Fe2AlB2 (space group Pbam)
functional: a learned potential, on slabs that it relaxed and DFT didn't
average surface energy of the equilibrium crystal shape from slabs relaxed with a machine-learned potential rather than DFT: 2.33 J/m2
percentage area of the dominant form in the equilibrium habit, from slabs optimised with a machine-learned interatomic potential and not DFT: 32 %
flatness of the equilibrium crystal shape from slabs relaxed with a machine-learning potential rather than DFT: 1.05
equilibrium crystal shape (ECS) elongation from MLFF-relaxed slabs without DFT relaxation: 1.09
sphericity of the equilibrium crystal shape from slabs relaxed with a machine-learning potential rather than DFT: 0.93

Pb8La4V5S22 (space group P-1)
functional: r2SCAN+rVV10
D_calc: 5.98 g/cc
E_hull (compound itself excluded from the hull): 2 meV per atom
cohesive energy of the solid: 4.78 eV atom⁻¹

Li6GeTe (space group I41/amd)
functional: HSE06
computed smallest direct gap: 0.98 eV
computed fundamental gap including spin–orbit effects: 0.85 eV

Sr2Al2O5 (space group Ima2)
functional: HSE06
volume per atom: 12.4 Å^3/atom

MgAl3B3O10 (space group P-1)
functional: r2SCAN
D_calc: 3.69 g/cc
E_hull (compound itself excluded from the hull): 39 meV per atom
cohesive energy of the solid: 6.45 eV atom⁻¹

ScPt5Bi2 (space group I4/mmm)
functional: r2SCAN
mean surface energy of the equilibrium morphology: 0.29 J/m2
fraction of the Wulff shape covered by the predominant {hkl} family: 86 %
ECS flatness: 10.57
degree of elongation of the equilibrium particle shape: 1
sphericity Ψ of the equilibrium particle shape: 0.43

Pt6Ga5Sn (space group P-62m)
functional: PBEsol
volume per atom: 17.2 Å^3/atom

(0001)-oriented La6PdI8 surface (space group R-3)
functional: r2SCAN+rVV10
work function φ: 3.83 eV

Ba5MgSc2Mo2O15 (space group R-3m), ion: H, by: interstitial, directions: 1
functional: HSE06 (on a learned potential's structures, which DFT didn't relax again where its forces were small, with any size correction from that potential's own relaxations, and in HSE06's lattice)
E_m (H_i, lowest-barrier path, HSE06): 0.23 eV

SrPd(SO3)2 (space group P-1)
functional: r2SCAN+rVV10
bulk elastic modulus: 39 GPa

Li2Mg5In2O9 (space group Cm)
functional: r2SCAN+rVV10
D_calc: 4.79 g/cc
E_hull (compound itself excluded from the hull): 28 meV per atom
cohesive energy of the solid: 4.94 eV atom⁻¹

Na2HgTe (space group Fm-3m)
functional: QSGW with the vertex
quasiparticle band gap from QSGW including vertex corrections: 1.74 eV
lowest direct QP bandgap (QSGW incl. vertex correction): 1.74 eV

(0 0 1)-oriented NiAg71Al8 surface (space group Pm), slab: large
functional: r2SCAN
r²SCAN adsorption energy of H2O: -0.39 eV
r²SCAN adsorption energy of NH3: -0.74 eV
r²SCAN relative adsorption energy ΔΔE_ads(H2O − NH3): 0.34 eV

(1 0 0)-oriented LaLuSe3 surface (space group Pnma)
functional: r2SCAN+rVV10
surface energy: 0.80 J/m2

La6Zr21C26 (space group Fm-3m)
functional: r2SCAN
D_calc: 6.64 g/cc
E_hull (compound itself excluded from the hull): 194 meV per atom
cohesive energy of the solid: 7.09 eV atom⁻¹
DOS at the Fermi level: 0.23 per eV per atom

Al5GeP4 (space group R3m)
functional: r2SCAN
volume per atom: 21.1 Å^3/atom

Sr3Cu3Mn2O4S3 (space group P2)
functional: HSE06
computed band gap E_g: 0.00 eV

Ca6Fe5Ge5O24 (space group I4_1/a)
functional: r2SCAN+U
shear modulus: 73 GPa
Young's modulus E: 185 GPa

U4Hf5P10 (space group C2/m)
functional: r2SCAN
volume per atom: 20.7 Å^3/atom

NaSiSe2 (space group C2/m)
functional: r2SCAN
volume per atom: 28.0 Å^3/atom

(1 0 -1)-oriented alpha-copper metavanadate surface (space group P-1)
functional: r2SCAN+U+rVV10
surface energy: 0.86 J/m2

W2Be3Si (space group Cmcm)
functional: r2SCAN
bulk elastic modulus: 238 GPa

(0 1 0)-oriented CaTiN2 surface (space group Pmc2_1)
functional: PBEsol
ionisation energy: 2.87 eV

(1 0 -1)-oriented K2YBiTe4 surface (space group P2/m)
functional: r2SCAN+rVV10
surface energy: 0.37 J/m2